Simulation summary

1. the aqueous conversion of [Ce(HO2)(H2O)7]³⁺ (tricapped trigonal prismatic, singlet, ligand bound by 1 O and 1 OH, protonated at coordinated O) to [Ce(HO2)(H2O)8]³⁺ (bicapped square antiprismatic, singlet, ligand bound by 1 O and 1 OH, protonated at coordinated O), balanced by liquid water; ligand, in any protonation state: peroxide: ωB97M-V/SMD//B3LYP-D4 with 12 explicit outer waters and a learned potential's vibrations (remark: not checked against measurements; unsure by about 10 kJ/mol) standard Gibbs energy change at 25 °C 13.0 kJ/mol
2. the aqueous conversion of [TaF4(OH)2]⁻ (octahedral, singlet) to [TaOF4(H2O)]⁻ (octahedral, singlet), balanced by liquid water: r²SCAN-D4/SMD//B3LYP-D4 with no outer waters (remark: not checked against measurements) standard Gibbs energy change at 25 °C 11.5 kJ/mol
3. aqueous conversion of [Ce(H3SiO4)(H2O)7]²⁺ (dodecahedral, doublet, ligand bound by 1 O, protonated at O ×3) to [Ce(H3SiO4)(H2O)6]²⁺ (capped trigonal prismatic, doublet, ligand bound by 1 O, protonated at O ×3), balanced by liquid water; ligand, in any protonation state: silicate: PBE0-D3(BJ)/SMD//B3LYP-D4 with no outer waters (remark: not checked against measurements) standard Gibbs energy change at 25 °C 2.5 kJ/mol
4. aqueous conversion of [Cu(C4H3O6)(H2O)3]⁻ (square pyramidal, doublet, ligand bound by 1 alcohol O and 1 carboxyl O, protonated at alcohol O) to [Cu(C4H3O6)(H2O)2]⁻ (square planar, doublet, ligand bound by 1 alcohol O and 1 carboxyl O, protonated at alcohol O), balanced by liquid water; ligand, in any protonation state: L-tartrate: LC-ωPBE-D3(BJ)/SMD//B3LYP-D4 with no outer waters (remark: not checked against measurements) standard Gibbs energy change at 25 °C -6.6 kJ/mol